Calculated properties

crystal & system & theory & remark & r$_{min}$(Pt–Cu) measured from the solute [Å] & r$_{min}$(Pt–Ta) measured from the solute [Å] & QTAIM charge of the Pt solute [e] & volume of the Voronoi polyhedron around the Pt solute [Å3] \\
\hline
Pt at the coincidence interface of Cu(111) with Ta-terminated trigonal Ta2N(0001) & most stable site, one solute atom per 0.72 nm², matched at 13:9 surface cells, rotated by 13.9°, Ta2N strained by -1.2% and -1.2% & r²SCAN & an idealized interface, with no sites tried inside the Ta2N & 2.48 & 2.65 & -1.09 & 13.3 \\